DFT results

| Formula | Symmetry | System | Method | Remark | Mass-weighted displacement ΔQ between the charge states (-1/-2) [amu^½ Å] | Largest displacement of an atom between the charge states (-1/-2) [Å] |
|---|---|---|---|---|---|---|
| monoclinic HfO2 | P21/c | interstitial Ti, net spin 1 μB at charge -1 and 0 μB at charge -2 | r2SCAN meta-GGA | one charge would lose its carrier to a band | 2.27 | 0.13 |